First-principles data

Formula & Space group & System & Theory & Remark & Result \\
\hline
m-hafnia & - & W dopant on a Hf site neighboring a Sc dopant on a Hf site (WHf–ScHf), charge -1, spin 1, about C1 symmetry, nucleus: O with 1 W at 1.99 Å, 1 Hf at 2.03 Å and 1 Sc at 2.17 Å, 1.99 Å from the atom with the most spin & r2SCAN on HSE06 geometries & in a test radical the isotropic part was over 25% off the all-electron value & a$_{iso}$(¹⁷O) -3.45 MHz; axial component of the ¹⁷O hyperfine tensor, (A∥ − A$_{iso}$)/2 -2.47 MHz \\
corundum (aluminum oxide) & - & La dopant on an Al site neighboring a Ca dopant on an Al site (LaAl–CaAl), charge 0, spin 1/2, about C1 symmetry, nucleus: O with 2 Al at 1.87 to 1.92 Å, 1 O at 2.14 Å, 1 La at 2.18 Å and 1 Ca at 2.24 Å, 2.14 Å from the atom with the most spin & DD-PBE0 on HSE06 geometries & - & a$_{iso}$(¹⁷O) -79.8 MHz; axial component of the ¹⁷O hyperfine tensor, (A∥ − A$_{iso}$)/2 -70.9 MHz; eQV_zz/h at the ¹⁷O nucleus -7.12 MHz; atomic spin population (Voronoi partitioning) 0.418 electrons \\
monoclinic ZrO2 & P21/c & N on O's site next to interstitial F, charge -1, spin 1/2, on the O site with 3 Zr at a mean 2.09 Å, about C1 symmetry, nucleus: O with 4 Zr at 2.13 to 2.33 Å, 2.67 Å from the atom with the most spin & DD-PBE0 on HSE06 geometries & this charge is never the stable one & a$_{iso}$(¹⁷O) -13.0 MHz; axial component of the ¹⁷O hyperfine tensor, (A∥ − A$_{iso}$)/2 -3.91 MHz; eQV_zz/h at the ¹⁷O nucleus -0.91 MHz; atomic spin population (Voronoi partitioning) 0.022 electrons \\